Simulation summary

Mn-Ni compound MnNi2 (I41/amd), (116) surface plane by r2SCAN (remark: on (116), next to Mn and Ni) => energy of CH4's fragments side by side in r2SCAN -0.39 eV
indium vanadium oxide (InV2O5) (Cmcm), (110) surface plane by r2SCAN => work function 4.11 eV